First-principles data

Within r²SCAN+rVV10, an isolated slab with 6 metal-atom layers built from bulk P21/c ZrO2 in the (100) orientation (under -3% biaxial strain, clean surfaces) (remark: not checked against measurements) is found to have a surface energy σ (mean of both faces, relative to the equally strained crystal) of 2.06 J m⁻², an energy with respect to strain-free monoclinic bulk (P21/c) of 630.3 meV per cation, an energy of the equally strained parent crystal relative to the unstrained bulk monoclinic (P21/c) phase of 71.5 meV per cation and a vacuum-level difference ΔE_vac between the two sides (absolute value) of 0.00 eV. Within r²SCAN on r²SCAN+rVV10 geometries, a free-standing HfO2 slab (parent phase: polar orthorhombic Pca21, orientation: (010), cation layers: 8) (polar axis [001], F-substituted surfaces, 2 O per 26 Å² on each face exchanged for 2 F apiece) (remark: not checked against measurements) is found to have a surface energy σ (mean of both faces, relative to the crystal and free HF and H2O at 0 K) of -1.19 J m⁻², an energy measured from bulk monoclinic (P21/c) and reservoirs of free HF and H2O at 0 K of -182.9 meV per cation, a bulk energy difference ΔE, parent phase minus monoclinic (P21/c) phase of 61.7 meV per cation, a ΔE per O → 2 F exchange vs. the bare slab (HF in, H2O out, negative if favorable) of -2.686 eV and a vacuum-level difference ΔE_vac between the two sides (absolute value) of 0.00 eV. a freestanding (110)-oriented tetragonal Hf0.5Zr0.5O2 (P42/nmc) thin film with a thickness of 6 cation layers (indices in the a, b, c = 3.6, 3.6, 5.2 Å setting, Hf/Zr alternating plane by plane, after adsorption of 1 H2O per side per 26 Å² cell) was studied in PBEsol on r²SCAN+rVV10 geometries (remark: the same calculation in r2SCAN+rVV10 missed its lab check; it may have no barrier to the lower form; only metastable), where its surface energy σ (mean of both faces, relative to the crystal and free H2O at 0 K) equals 0.70 J m⁻² and its E_ads per H2O on the clean slab (negative if exothermic) equals -1.896 eV.